Simulation summary

According to harmonic transition-state theory on optB88-vdW//rev-vdW-DF2, CH3CH(CH3)OH* dissociation to CH3CH(CH3)O* + H* on N(CH3)2/Mo(110) with 4.5 N(CH3)2 species/nm² (1.12 nm² cell) (remark: the same calculation in rev-vdW-DF2 missed its lab check on clean surfaces' barriers; the layer rearranges into a higher form than its reference, and a lower one may exist; any barrier to entering the layer is left out; may be too fast, as any rise to the separated fragments isn't counted) has a log₁₀ of the reaction probability per gas-surface collision at 300 °C, without blocking by the layer of -3.9.
At the harmonic transition-state theory on rev-vdW-DF2 level, HCOOH* dissociation to COOH* + H* on CH2CHCH2/Ru(0001) with 2.9 CH2CHCH2 species/nm² (1.02 nm² cell) (remark: this method missed its lab check on clean surfaces' barriers; any barrier to entering the layer is left out) shows a log₁₀ of the reaction probability per gas-surface collision at 300 °C, without blocking by the layer of -0.1.
At the harmonic transition-state theory on RPBE//rev-vdW-DF2 level, the elementary step IrCl(CO)3* → IrCl(CO)2* + CO* on the Al/Ir termination of IrAl(110) in the presence of 15.6 preadsorbed Ir atoms/nm² (1.02 nm² cell) (remark: the barrier may be far too high, as the path may not begin at the reactant's lowest pose; may be too fast, as any rise to the separated fragments isn't counted) shows a log10 of the reactive sticking coefficient at 300 °C of 0.0.
According to harmonic transition-state theory on rev-vdW-DF2, dissociation of adsorbed SiH3N(CH3)2 into adsorbed N(CH3)2 and SiH3 on the Si-terminated (112) surface of tetragonal MoSi2 carrying 16.9 Si adatoms per nm² (1.24 nm² cell) (remark: this method missed its lab check on clean surfaces' barriers; the layer has a lower arrangement that the search missed; the surface itself rearranges; the layer rearranges into a lower form than its reference; may be too fast, as any rise to the separated fragments isn't counted) has a log10 of the reactive sticking coefficient at 300 °C of -0.1.
According to harmonic transition-state theory on optB88-vdW//rev-vdW-DF2, the splitting of surface-bound Si3H8 into adsorbed SiH3SiHSiH3 and one hydrogen adatom on the silicon-terminated (110) face of Mo3Si precovered with 7.4 bromine atoms per square nanometer (1.35 nm² cell) (remark: the same calculation in rev-vdW-DF2 missed its lab check on clean surfaces' barriers; the saddle has no imaginary mode on a rigid slab) has a log₁₀ of the reaction probability per gas-surface collision at 300 °C, without blocking by the layer of -13.1.
According to harmonic transition-state theory on r2SCAN+rVV10//rev-vdW-DF2, the reaction HCOOH* → HCOO* + H* on Ir(211) precovered with 1.6 hfac per nm² (1.82 nm² cell, hfac: hexafluoroacetylacetonate) (remark: the same calculation in rev-vdW-DF2 missed its lab check on clean surfaces' barriers; any barrier to entering the layer is left out) has a log₁₀ of the reaction probability per gas-surface collision at 300 °C, without blocking by the layer of 0.0.
According to harmonic transition-state theory on RPBE//rev-vdW-DF2, the reaction Hf(CH3O)(MeCp)2(CH3)* → Hf(cyclo[C(CH2)CHCHCHCH])(CH3O)(MeCp)(CH3)* + H* on Si-terminated HfSi(210) (axes b < c < a) has a log10 of the reactive sticking coefficient at 300 °C of -22.0.
According to harmonic transition-state theory on r2SCAN+rVV10//rev-vdW-DF2, the decomposition of surface-bound BH3 to surface-bound BH2 and H on Rh(211) with 5.6 coadsorbed Cl atoms per nm² (1.07 nm² cell) (remark: the same calculation in rev-vdW-DF2 missed its lab check on clean surfaces' barriers; any barrier to entering the layer is left out; the slab's lower magnetic state isn't used) has a log₁₀ of the reaction probability per gas-surface collision at 300 °C, without blocking by the layer of 0.0.
According to harmonic transition-state theory on RPBE//rev-vdW-DF2, the reaction SiHCl3* → SiCl3* + H* on Si-terminated NbSi2(10-12) precovered with 16.3 F per nm² (1.53 nm² cell) (remark: the layer has a lower arrangement that the search missed; the barrier may be too high, as the path starts above the reactants' lowest state; the surface itself rearranges; the layer rearranges into a higher form than its reference, and a lower one may exist; may include a further rebuilding of the surface; may be too fast, as any rise to the separated fragments isn't counted) has a log₁₀ of the reaction probability per gas-surface collision at 300 °C, without blocking by the layer of -47.1.
According to harmonic transition-state theory on RPBE//rev-vdW-DF2, RuH2(PF3)4* scission to RuH(PF3)4* + H* on Al-terminated RuAl (100) precovered by 13.6 H nm⁻² (1.61 nm² cell) (remark: any barrier to entering the layer is left out; only an estimate, as no saddle converged; may be too fast, as any rise to the separated fragments isn't counted) has a log₁₀ of the reaction probability per gas-surface collision at 300 °C, without blocking by the layer of -6.9.
According to harmonic transition-state theory on RPBE//rev-vdW-DF2, the reaction Ni(acac)2* → Ni(CH3C(O)CHC(CH2)O)(acac)* + H* on Ni/Si-terminated NiSi(111) precovered with 3.9 I per nm² (1.54 nm² cell, acac: acetylacetonate) (remark: may be too fast, as any rise to the separated fragments isn't counted) has a log₁₀ of the reaction probability per gas-surface collision at 300 °C, without blocking by the layer of -35.1.
At the harmonic transition-state theory on r2SCAN+rVV10//rev-vdW-DF2 level, the elementary step Si3H8* ⟶ SiH3SiH2* + SiH3* on TaSi2(10-12) (Si termination) precovered with 7.9 CH3O/nm² (1.53 nm² cell) (remark: the same calculation in rev-vdW-DF2 missed its lab check on clean surfaces' barriers; the layer has a lower arrangement that the search missed; the surface itself rearranges; counts from the reactant's rearranged layer; the top may be too high, as its layer is in a higher form than the reactant's; the search may have missed a lower arrangement of the layer; may include a further rebuilding of the surface; getting through the layer probably has a higher barrier; only an estimate, as no saddle converged) shows a log₁₀ of the reaction probability per gas-surface collision at 300 °C, without blocking by the layer of -15.8.